DFT results

With GGA-PBEsol, we obtain for cubic NiAgGaAl (No. 216) a lowest q = 0 optical phonon frequency ν_opt (minus sign if imaginary) of 106.3 cm-1, an EPC constant λ of 0.554 and an average distance an electron travels between collisions at 300 K of 7.758 nm.
With GGA-PBEsol, we obtain for monoclinic Pb3GeSSe3 (No. 8) a lowest q = 0 optical phonon frequency ν_opt (minus sign if imaginary) of 29.55 cm-1.